1. gaseous NiCl2(PH3), name: dichloro(phosphine)nickel: ωB97M-V//ωB97X-D3(BJ) Ni 3d weight in the excess-electron MO of the relaxed anion 90 %, Cl 3p weight in the excess-electron MO of the relaxed anion 9 %, root-mean-square radius of the excess electron's orbital at the optimized anion geometry 1.1 Å